BiMnOsO₆ [P312] by r2SCAN+U → calculated least direct gap 1.09 eV
AlOF [P21/c], no spin by HSE06+D3 → calculated least direct gap 7.66 eV, density 3.66 g/cm³
K4Hg3O4 [P4/mmm] by HSE06 → calculated least direct gap 2.34 eV
scheelite-type BaWO4 [I41/a] by HSE06 → calculated least direct gap 6.36 eV
AgCu₃Cl₄ [I4̄2m] by HSEsol → calculated least direct gap 2.10 eV, density 4.44 g/cm³, energy above competing phases 8 meV/atom
Tl₂AlF₅ [P4/mmm] by HSE06 → calculated least direct gap 5.05 eV
ε-Ag2V4O11 [C2/m] by HSE06 → calculated least direct gap 2.58 eV
BiUTaO₆ [P1̄] by r2SCAN → calculated least direct gap 0.80 eV
Na2Mg(SO3)2·2H2O [P-1] by HSE06+D3 → calculated least direct gap 6.64 eV, density 2.36 g/cm³, energy above competing phases 63 meV/atom
Gd₃ScO₆ [R3̄] by PBE → calculated least direct gap 3.55 eV
rock-salt rubidium fluoride by HSE06 → calculated least direct gap 7.92 eV [expt.: band gap = 10.3 eV (NaCl structure)]
europium vanadate [I4₁/amd] by r2SCAN → calculated least direct gap 0.52 eV
TiSnSe₃ [Pnma] by HSE06 → calculated least direct gap 0.64 eV
Ba₂SrTaO₆ [I4/m] by HSE06 → calculated least direct gap 0.30 eV
Li₂UMo₂O₁₀ [P1̄] by HSE06 → calculated least direct gap 4.64 eV
Cs₄CdAs₂ [R3̄m] by HSE06 → calculated least direct gap 1.44 eV
Rb₂Bi₂(SeO₃)₃F₂ [Cm] by HSE06 → calculated least direct gap 4.62 eV
TlBiO₂ [C2/c] by HSE06 → calculated least direct gap 3.14 eV
Sc2Se3 [Fddd] by HSE06 → calculated least direct gap 1.47 eV [expt.: band gap = 2.13 eV]
RbTaSe₃ [R3m] by HSE06 → calculated least direct gap 0.62 eV
lead chloride iodide [Pnma] by HSE06 → calculated least direct gap 3.59 eV
Hg3Re2O8S2 [I213] by HSE06 → calculated least direct gap 4.45 eV, calculated band gap with spin-orbit coupling 4.38 eV, density 6.01 g/cm³, energy above competing phases 46 meV/atom
VReO₆ [Pc] by HSE06 → calculated least direct gap 2.12 eV
Ba₃Ti₃O₆(BO₃)₂ [P6̄2m] by PBE → calculated least direct gap 2.48 eV